Computed values

When the (10-10) surface of MgCu5 in R32 (7.8 Å film) is calculated with r2SCAN+rVV10, the surface energy is 1.76 J/m².
We ran GGA-PBEsol on FeCu2Al4(11-20) in R-3m (thickness t = 10.2 Å) and found that its surface energy is 1.55 J/m².
We ran r²SCAN on Fe3Pt2(101) in I4/mmm (thickness t = 7.9 Å) and found that its surface energy is 2.22 J/m².
When TaMnFeSn(110) in F-43m (thickness t = 6.4 Å) is calculated with PBEsol+SOC (remark: doubtful: it includes the strain energy of another functional's geometry), the surface energy is 2.31 J/m².
We ran MACE-MPA-0 (machine-learned potential) on Sc5PS4(010) in Immm (thickness t = 10.3 Å) and found that its surface energy is 0.57 J/m².
When ZrNb3C2N2(110) in P4/mmm (thickness t = 8.9 Å) is calculated with r²SCAN, the surface energy is 1.43 J/m².
We ran GGA-PBEsol on CoCuAl5(11-20) in R3m (thickness t = 7.0 Å) and found that its surface energy is 1.43 J/m².
We ran r²SCAN on La2LuScO6(11-20) in P-6m2 (thickness t = 7.5 Å) and found that its surface energy is 1.05 J/m².
When C14 TiZn2(10-10) (thickness t = 4.3 Å) is calculated with PET-OMat-S (machine-learned potential), the surface energy is 1.43 J/m².
When Tl4InI5(010) in Immm (thickness t = 10.3 Å) is calculated with r2SCAN+rVV10, the surface energy is 0.18 J/m².
We ran LDA on Pt2GaSi(001) in P2_1/m (thickness t = 18.7 Å) (remark: doubtful: it includes the strain energy of another functional's geometry) and found that its surface energy is 1.56 J/m².
We ran LDA on Mg2CdZnS4(010) in Cm (thickness t = 4.0 Å) (remark: doubtful: it includes the strain energy of another functional's geometry) and found that its surface energy is 0.60 J/m².
We ran HSE03 on Ca2PtAu(110) in P4/mmm (thickness t = 12.4 Å) (remark: doubtful: it includes the strain energy of another functional's geometry) and found that its surface energy is 0.70 J/m².
We ran GGA-PBEsol on the (11-20) surface of PtAuAg2 in R-3m (5.6 Å film) and found that its surface energy is 1.51 J/m².
We ran r²SCAN on NiTe(11-20) in R3m (thickness t = 20.7 Å) and found that its surface energy is 0.50 J/m².
When In3Al2AsSb4(100) in I-4m2 (thickness t = 8.9 Å) is calculated with HSE, the surface energy is 0.46 J/m².
We ran LDA on the (10-10) surface of ZrNi3Ge2 in P63/mmc (3.4 Å film) (remark: doubtful: it includes the strain energy of another functional's geometry) and found that its surface energy is 2.15 J/m².
We ran HISS on Nb2W2Mo(110) in Fmm2 (thickness t = 7.8 Å) (remark: doubtful: it includes the strain energy of another functional's geometry) and found that its surface energy is 3.55 J/m².
We ran EAM (force field) on Ag3Cu2(101) in P4/nmm (thickness t = 5.6 Å) and found that its surface energy is 1.18 J/m².
When β-AgGaO2(100) (thickness t = 13.6 Å) is calculated with SevenNet-0 (machine-learned potential), the surface energy is 0.71 J/m².
When HfPt2(100) in I4/mmm (thickness t = 8.6 Å) is calculated with HSE (remark: doubtful: it includes the strain energy of another functional's geometry), the surface energy is 2.20 J/m².
When Pt6Cu5Al(010) in Cmmm (thickness t = 17.6 Å) is calculated with MACE-MPA-0 (machine-learned potential), the surface energy is 1.67 J/m².
We ran HSE on Pt5PdGe2Si(010) in Amm2 (thickness t = 11.4 Å) (remark: doubtful: it includes the strain energy of another functional's geometry) and found that its surface energy is 1.47 J/m².
When the (100) surface of Hg2Zn3Te5 in I-4m2 (4.4 Å film) is calculated with PET-OMAD-S+D3(BJ) (machine-learned potential), the surface energy is 0.44 J/m².